crystal	space group	functional	result
Er3CuSiS7	P63	r²SCAN	maximum thickness-mode coupling k_t² for longitudinal bulk acoustic waves 21.1 %; d_33,max 45.9 pC/N; piezoelectric coefficient e_33 along the direction of its maximum 1.76 C/m²; maximum e31,f 1.67 C/m²; maximum piezoelectric voltage constant g_33 193.8 mV m/N; highest thin-film figure of merit for energy harvesting (e31,f²/ε) 15.2 GPa
C2HN3	Cc, monoclinic	r²SCAN	maximum thickness-mode coupling k_t² for longitudinal bulk acoustic waves 6.0 %; d_33,max 3.0 pC/N; piezoelectric coefficient e_33 along the direction of its maximum 1.56 C/m²; maximum piezoelectric voltage constant g_33 44.4 mV m/N; hydrostatic piezoelectric charge coefficient 1.9 pC/N; highest piezoelectric charge constant in shear 5.1 pC/N
CsLi4BrCl4	Amm2, orthorhombic	r²SCAN	maximum thickness-mode coupling k_t² for longitudinal bulk acoustic waves 9.1 %; d_33,max 21.4 pC/N; piezoelectric coefficient e_33 along the direction of its maximum 0.40 C/m²; maximum e31,f 0.35 C/m²; maximum piezoelectric voltage constant g_33 355.3 mV m/N; highest thin-film figure of merit for energy harvesting (e31,f²/ε) 2.2 GPa
rubidium calcium rhodium hydride RbCaRhH6	F-43m, cubic	r²SCAN	maximum thickness-mode coupling k_t² for longitudinal bulk acoustic waves 26.6 %; piezoelectric coefficient e_33 along the direction of its maximum 1.40 C/m²; maximum e31,f 2.21 C/m²; highest thin-film figure of merit for energy harvesting (e31,f²/ε) 25.4 GPa; hydrostatic piezoelectric charge coefficient 0.0 pC/N; k²_max (thickness-shear mode) 67.9 %
lithium borohydride	P212121, orthorhombic	r²SCAN	maximum thickness-mode coupling k_t² for longitudinal bulk acoustic waves 0.0 %; piezoelectric coefficient e_33 along the direction of its maximum 0.02 C/m²; maximum e31,f 0.05 C/m²; highest thin-film figure of merit for energy harvesting (e31,f²/ε) 0.0 GPa; hydrostatic piezoelectric charge coefficient 0.0 pC/N; k²_max (thickness-shear mode) 0.1 %
chalcopyrite lithium aluminum telluride	-	r2SCAN+rVV10	maximum thickness-mode coupling k_t² for longitudinal bulk acoustic waves 0.1 %; d_33,max 2.0 pC/N; piezoelectric coefficient e_33 along the direction of its maximum 0.07 C/m²; maximum e31,f 0.09 C/m²; maximum piezoelectric voltage constant g_33 30.0 mV m/N; highest thin-film figure of merit for energy harvesting (e31,f²/ε) 0.1 GPa
molybdenum trioxide	Cc, monoclinic	r²SCAN	maximum thickness-mode coupling k_t² for longitudinal bulk acoustic waves 65.7 %; d_33,max 171.7 pC/N; piezoelectric coefficient e_33 along the direction of its maximum 4.18 C/m²; maximum e31,f 6.89 C/m²; maximum piezoelectric voltage constant g_33 180.2 mV m/N; highest thin-film figure of merit for energy harvesting (e31,f²/ε) 62.1 GPa
Na2CuSbCl6	R3, rhombohedral	r2SCAN+rVV10	maximum thickness-mode coupling k_t² for longitudinal bulk acoustic waves 4.1 %; d_33,max 16.3 pC/N; piezoelectric coefficient e_33 along the direction of its maximum 0.27 C/m²; maximum piezoelectric voltage constant g_33 230.0 mV m/N; hydrostatic piezoelectric charge coefficient 6.9 pC/N; highest piezoelectric charge constant in shear 20.2 pC/N
InO(OH)	Pmn21	r²SCAN	maximum thickness-mode coupling k_t² for longitudinal bulk acoustic waves 5.5 %; d_33,max 4.9 pC/N; piezoelectric coefficient e_33 along the direction of its maximum 1.09 C/m²; maximum piezoelectric voltage constant g_33 51.0 mV m/N; hydrostatic piezoelectric charge coefficient 4.7 pC/N; highest piezoelectric charge constant in shear 5.7 pC/N
VO2F	Cc	r²SCAN	maximum thickness-mode coupling k_t² for longitudinal bulk acoustic waves 59.4 %; piezoelectric coefficient e_33 along the direction of its maximum 2.97 C/m²; hydrostatic piezoelectric charge coefficient 16.1 pC/N
BaHSeI	P63mc, hexagonal	r2SCAN+rVV10	maximum thickness-mode coupling k_t² for longitudinal bulk acoustic waves 1.8 %; d_33,max 6.4 pC/N; piezoelectric coefficient e_33 along the direction of its maximum 0.17 C/m²; maximum piezoelectric voltage constant g_33 105.8 mV m/N; hydrostatic piezoelectric charge coefficient 7.9 pC/N; highest piezoelectric charge constant in shear 12.4 pC/N
sodium strontium tin selenide Na2SrSnSe4	Fmm2, orthorhombic	r2SCAN+rVV10	maximum thickness-mode coupling k_t² for longitudinal bulk acoustic waves 30.5 %; piezoelectric coefficient e_33 along the direction of its maximum 1.30 C/m²; maximum e31,f 1.87 C/m²; highest thin-film figure of merit for energy harvesting (e31,f²/ε) 15.9 GPa; k²_max (thickness-shear mode) 63.5 %